Computed values

r2SCAN+rVV10 gives Si(100)-(2×1), with one H on each dimer atom, after replacing 6.8 H per nm² by Cl (1.18 nm² cell) (remark: from a provisional projection) an average back-bond ICOHP to Si before surface modification (bonds that stay intact, surface Si that receives 1 added Cl) of -5.35 eV and a mean ICOHP of the intact Si–Si back bonds after modification, for surface Si bonded to 1 added Cl of -5.29 eV.